compound	case	method	remark	ionisation energy (vertical) [eV]	adiabatic ionization energy [eV]	vertical electron affinity EA_v [eV]	EA_adiab [eV]	vertical detachment energy (VDE) of the anion [eV]
gaseous Ru(cod)(CO)	name: carbonyl(1,5-cyclooctadiene)ruthenium	r²SCAN-D4//ωB97X-D3(BJ)	not checked against measurements	6.79	6.33	0.66	0.96	1.25